{"formula": "BaHfF6", "sg": "Cmme", "case": "interstitial Ba, in the growth that favours it most", "xc": "r2SCAN with HSE06 band edges", "remark": "further charges may be stable", "formation energy with Fermi level in mid gap [eV]": 0.40}
{"formula": "PtSr8Si2O14", "sg": "C2", "case": "Al_{Si}, in the growth that favours it most", "xc": "r2SCAN with HSE06 band edges", "remark": "further charges may be stable", "formation energy with Fermi level in mid gap [eV]": -0.74}
{"formula": "orthorhombic strontium hafnate", "sg": "Pnma", "case": "N_{O}, site 8d at 0.22 0.54 0.72, in the growth that favours it most", "xc": "r2SCAN with HSE06 band edges", "remark": "further charges may be stable", "formation energy with Fermi level in mid gap [eV]": 1.30}
{"formula": "NaCaSiO3(OH)", "sg": "P21", "case": "Al on Si's site, in the growth that favours it most", "xc": "r2SCAN with HSE06 band edges", "remark": "further charges may be stable", "formation energy with Fermi level in mid gap [eV]": 0.19}